Computed values

Task: estimate the rVV10 result for GeBi3SbS7 (space group P3m1).
Answer: lowest optical phonon frequency at Γ (imaginary shown as negative) -36.51 cm⁻¹

Task: estimate the PBEsol result for MgZnO2 (space group C2/m).
Answer: lowest optical phonon frequency at Γ (imaginary shown as negative) 125.5 cm⁻¹, mean high-frequency relative permittivity 4.267 and zero-frequency electronic refractive index (directional average) 2.066

Q: What does PBE give for orthorhombic barium titanium oxide?
A: The lowest optical phonon frequency at Γ (imaginary shown as negative) is -50.59 cm⁻¹, the mean high-frequency relative permittivity is 5.561 and the zero-frequency electronic refractive index (directional average) is 2.358.
In experiments on BaTiO3 (Amm2), the refractive index is 2.395 (orthorhombic, at 589 nm, least principal value). In experiments on BaTiO3 (P4mm), the electronic permittivity is 5.8 (square of refractive index).

Q: What does SevenNet-l3i5 (machine-learned potential) give for ScPb2NbO6 (space group Amm2)?
A: The lowest optical phonon frequency at Γ (imaginary shown as negative) is 41.07 cm⁻¹.

Task: estimate the PBEsol result for BAlP2 (space group P3m1).
Answer: lowest optical phonon frequency at Γ (imaginary shown as negative) 119.2 cm⁻¹

Task: estimate the MACE-MPA-0+D3(BJ) (machine-learned potential) result for MgZn3S4 (space group P3m1).
Answer: lowest optical phonon frequency at Γ (imaginary shown as negative) 48.83 cm⁻¹

Task: estimate the PET-MAD-S 1.6+D3(BJ) (machine-learned potential) result for cubic double perovskite Ba2BiTaO6 (-1.5% axial strain in the [001] direction).
Answer: lowest optical phonon frequency at Γ (imaginary shown as negative) -151.4 cm⁻¹

Q: What does PBE+D3(BJ) give for Bi2O2Se (space group I4/mmm) (-0.8% uniaxial strain along [001])?
A: The lowest optical phonon frequency at Γ (imaginary shown as negative) is 54.96 cm⁻¹.

Q: What does PET-OMat-S (machine-learned potential) give for CaF2-type PtGa2?
A: The lowest optical phonon frequency at Γ (imaginary shown as negative) is 148.8 cm⁻¹.

Q: What does GFN1-xTB (tight binding) give for Ga4Al4NP7 (space group Cm)?
A: The lowest optical phonon frequency at Γ (imaginary shown as negative) is 58.04 cm⁻¹.

Q: What does PET-OMat-S (machine-learned potential) give for GeSi14C (space group P3m1)?
A: The lowest optical phonon frequency at Γ (imaginary shown as negative) is 51.81 cm⁻¹.

Q: What does EAM (force field) give for Co2AgCu (space group R3m)?
A: The lowest optical phonon frequency at Γ (imaginary shown as negative) is 59.92 cm⁻¹.